| formula | space group | method | lowest optical phonon at the zone centre (negative if imaginary) [cm⁻¹] |
|---|---|---|---|
| ScAlTa2O8 | I-4 | SevenNet-l3i5 (machine-learned potential) | -67.37 |
| RbLiTeBr4Cl2 | C2 | r²SCAN | 30.55 |